Q: What does HSEsol give for Al2SnTe (space group I-42d)?
A: The calculated lowest direct bandgap is 1.65 eV, the calculated fundamental gap including spin–orbit effects is 1.38 eV, the calculated density is 4.21 g/cm3 and the formation energy ΔE_cp relative to the most competing phases is 72 meV atom⁻¹.

Task: estimate the r2SCAN+rVV10 result for CsYTe2 (space group R-3m).
Answer: bulk elastic modulus 31 GPa

Task: estimate the rev-vdW-DF2 result for TlGa8Br8Cl7 (space group P1).
Answer: formation energy -0.88 eV/atom

Task: estimate the r²SCAN result for HoOs3B2 (space group P6/mmm) (remark: 4f levels left out).
Answer: calculated band-gap energy 0.00 eV

Q: What does r2SCAN+rVV10 give for PbTiO4 (space group C2/c)?
A: The atomic volume is 11.4 Å³ per atom.

Task: estimate the r²SCAN result for Zn5O4S (space group I-4).
Answer: formation energy -1.46 eV/atom

Task: estimate the r²SCAN result for AgZn6AlTe2S6 (space group Pmn21).
Answer: atomic volume 22.1 Å³ per atom

Q: What does r2SCAN, harmonic give for CsSc2Zr14Ga4Si10Sb2 (space group Cmmm)?
A: The r2SCAN wavenumber of the lowest Γ-point optical phonon (negative when imaginary) is 18 cm-1, the largest vibrational wavenumber at the Brillouin-zone centre (r2SCAN, LO shift omitted) is 377 cm-1, the DFT (r2SCAN) frequency of the lowest-lying period-doubling lattice mode (imaginary taken as negative) is 8 cm-1, the largest-magnitude imaginary frequency in the r2SCAN phonon spectrum (shown as negative, 0 if none) is 0 cm-1, the maximum phonon energy ħω_max (r²SCAN) is 395 cm-1 and the ⟨ω_ph⟩ (r2SCAN) is 211 cm-1.

Task: estimate the r²SCAN result for PdGeSb (space group P213).
Answer: magnetic moment 0.00 μB per atom

Task: estimate the r2SCAN+rVV10 result for the (100) surface of Cu2NS4 (space group C2/m).
Answer: work function Φ 4.15 eV

In the lab, Bi4Ti3O12 (phase not stated) shows a density of 7.85 g/cm³ (298 K, orthorhombic crystals).
Q: What does r²SCAN give for bismuth titanate (Bi4Ti3O12) (space group I-43d)?
A: The calculated density is 6.20 g/cm3, the formation energy ΔE_cp relative to the most competing phases is 34 meV atom⁻¹ and the crystal binding energy relative to isolated atoms is 5.27 eV/atom.

Q: What does B3LYP give for Pt7IrO15F (space group P32)?
A: The calculated band-gap energy is 0.78 eV.

Q: What does r2SCAN+rVV10 give for Bi2RuSbO6(SeO4)2 (space group P-31c)?
A: The calculated density is 6.02 g/cm3, the formation energy ΔE_cp relative to the most competing phases is 66 meV atom⁻¹ and the crystal binding energy relative to isolated atoms is 4.06 eV/atom.

Q: What does r2SCAN+rVV10 give for the (01-13) surface of WONH (space group P3m1) (remark: may be polar)?
A: The surface energy γ is 1.91 J m-2.

Q: What does r2SCAN+rVV10 give for the (010) surface of LiGdHg16Be2Se20 (space group P1) (remark: perhaps lowered by a distortion)?
A: The surface energy γ is 0.40 J m-2.

Task: estimate the r2SCAN+rVV10 result for Be4PoTe3 (space group P-43m).
Answer: magnetic moment 0.00 μB per atom

Q: What does r²SCAN give for the (100) surface of CsScAl4CTe2Se4 (space group I-4m2)?
A: The E_vac − E_VBM is 5.74 eV.

Task: estimate the DD-RSH-CAM with spin-orbit coupling result for ordered Ga0.75Al0.25Sb (space group P-43m).
Answer: calculated E_g^dir − E_g (DD-RSH-CAM) 0.09 eV

Q: What does HSE06 give for Cu2SiSe2S (space group Cc)?
A: The atomic volume is 19.8 Å³ per atom.

Q: What does r2SCAN+U give for CuVO3 (space group C2/m)?
A: The rigidity modulus is 31 GPa and the Young's modulus of elasticity is 85 GPa.

Task: estimate the HSE06 result for KNaB2Te2O10 (space group Pna21).
Answer: calculated band-gap energy 4.32 eV

Q: What does r²SCAN give for PtSnGe (space group R-3m)?
A: The rigidity modulus is 19 GPa and the Young's modulus of elasticity is 53 GPa.

Task: estimate the r²SCAN result for Sc7Zr11HgB34Bi (space group P3m1).
Answer: magnetic moment 0.00 μB per atom

Task: estimate the HSE06 result for Na3Ga3SiSe8 (space group P-1).
Answer: calculated lowest direct bandgap 2.72 eV